Calculated properties

* carbon ditelluride (Pbcn), at 1 GPa: HSE06+D3(BJ) electron effective mass 0.38 electron masses
* K2CdGeSe4 (I-4): PBEsol+D3 (remark: doubtful: it relaxed to a cell whose proportions differ from the given one's by over 8%) electron effective mass 0.26 electron masses
* Cs3Tl2GaO6 (C2/m), -0.75% biaxial strain in the (010) plane: HLE16 electron effective mass 0.42 electron masses
* ZnBiAlSeTe3 (P1): AK13 electron effective mass 0.41 electron masses
* C10H10Br2N2Pd (C2/m), -2% biaxial strain in the (100) plane: rVV10 (remark: doubtful) electron effective mass 1.59 electron masses
* C10H22Cl4Se2Sn (C2/c): HSE06+D3 electron effective mass 7.41 electron masses
* CS14 (R-3m): r2SCAN+D3(BJ) electron effective mass 0.58 electron masses
* C5H9NO6S (P-1), +3% uniaxial strain along [001]: HSE06+D3 (remark: doubtful) electron effective mass 4.15 electron masses
* CaGa4O7 (calcium gallium oxide) (C2/c), +1% uniaxial strain along [010]: PBEsol electron effective mass 0.35 electron masses
* Si6H18F2N2Pd (C2/m): r2SCAN+rVV10 electron effective mass 1.32 electron masses
* rubidium lead trichloride (R-3c): LDA electron effective mass 0.47 electron masses
* anticotunnite lithium oxide, -1.5% uniaxial strain along [001]: PBEsol (remark: doubtful: the differences between the cells may be largely numerical noise or rounding) electron effective mass 0.80 electron masses